First-principles data

crystal & symmetry & case & method & remark & result \\
\hline
wurtzite AlN & P63mc & S on N's site next to a vacancy of Al, charge -1, spin 1/2, about C1 symmetry, nucleus: Al with 3 N at 1.86 to 1.88 Å and 1 S at 2.23 Å, 5.16 Å from the atom with the most spin & r2SCAN on HSE06 geometries & - & ²⁷Al nuclear quadrupole coupling constant (NQCC) 7.70 MHz; spin density integrated over the atom's Voronoi cell 0.010 electrons \\
θ-Al2O3 & C2/m & H–Mg defect pair (H_i–Mg_Al), charge -1, spin 1/2, on the Al site with 6 O at a mean 1.93 Å, about C1 symmetry, nucleus: Al with 4 O at 1.77 to 1.79 Å and 1 H at 1.99 Å, 1.99 Å from the atom with the most spin & DD-PBE0 on HSE06 geometries & this charge is never the stable one; the sign means little, as η is near 1 & ²⁷Al nuclear quadrupole coupling constant (NQCC) 5.08 MHz \\